crystal  symmetry  system  functional  remark  ω_max(Γ) [cm^-1]
K2AuBr2Cl2  Cmmm  -  r²SCAN  without LO-TO splitting  261
Sr2ZnTe2F2  P-4m2  +2.4% biaxial strain in the (100) plane  r²SCAN  without LO-TO splitting  271
orthorhombic Sc4Se3SCl4  Fmm2, orthorhombic  biaxially strained by -1% in the (001) plane  HSE06+D3(BJ)  without LO-TO splitting  348
tetragonal Cs5AgCl4  I4/mmm, tetragonal  -  r²SCAN  without LO-TO splitting  135